DFT results

compound & symmetry & functional & Fermi-level DOS including spin-orbit effects [per eV per atom] \\
\hline
Ca$_{2}$Au$_{2}$Sn & No. 15 & r²SCAN & 0.30 \\
DyCuSn & No. 186 & r²SCAN & 0.12 \\